Formula; Symmetry; Case; Functional; Smallest-magnitude principal value of the ¹³C hyperfine tensor [MHz]; Principal ¹³C hyperfine coupling constant of intermediate magnitude [MHz]; Principal ¹³C hyperfine coupling constant of largest magnitude [MHz]; Core contribution to A_iso(¹³C) [MHz]
C; Fd-3m; substitutional gold (AuC), charge -2, spin 1/2, about Cs symmetry, nucleus: C with 4 C at 1.52 to 1.55 Å, 5.36 Å from the atom with the most spin; HSE06; 17.1; 17.3; 21.6; -1.10
4H-SiC; -; vanadium on the silicon site adjacent to magnesium on the silicon site, 4H polytype, charge -2, spin 1/2, on the quasi-cubic site of Si and the quasi-cubic site of Si, about C1 symmetry, nucleus: C with 2 Si at 1.81 to 1.82 Å, 1 V at 1.85 Å and 1 Mg at 2.11 Å, 1.85 Å from the atom with the most spin; HSE06; -22.4; -22.5; -36.1; 8.01